Computed values

optB88-vdW//rev-vdW-DF2 run on reaction RhCp(CO)2(g) + 23/6 O3(g) → Rh(s) + 2/3 CpH(g) + 5/3 CO2(g) + 2 CO(g) + 23/6 O2(g) + 1/2 H2O(g) (remark: this method missed its lab check, putting depositions too far uphill) finished: electronic energy of reaction = -11.98 eV, thermodynamic driving force as ΔG of reaction at 200 °C, each gas at 1 bar = -14.61 eV, thermodynamic driving force as ΔG of reaction at 300 °C, each gas at 1 bar = -15.15 eV, thermodynamic driving force as ΔG of reaction at 400 °C, each gas at 1 bar = -15.68 eV